First-principles data

- underdense amorphous InGaZnO4 of density 4.75 g/cm³, In atom (bonded to 5 O; 3.95 Å from the defect) at an O vacancy holding two H (charge 0; as two H on metals; the missing O was bonded to 1 In and 3 Zn; nearest metals Zn at 1.9 Å, In at 2.0 Å, Zn at 2.1 Å, Zn at 2.9 Å and Zn at 3.1 Å): LAK on r2SCAN geometries (remark: such values missed their lab check, which had only other elements; a learned potential made the glass) ¹¹⁵In C_Q -139 MHz
- one Al atom on free-standing monolayer 1H-MoSe2 with one Se vacancy in the upper face: RPBE on r2SCAN+rVV10 geometries (remark: the same calculation in r2SCAN+rVV10 missed its lab check) binding energy at the most stable site, relative to the free atom (positive = bound) 2.30 eV, ETS − E_free atom for penetration through the sheet 0.60 eV, ΔE at the most stable site, relative to an adatom on the defect-free sheet -1.51 eV, energy of the penetration transition state referenced to the adatom on the pristine sheet 1.38 eV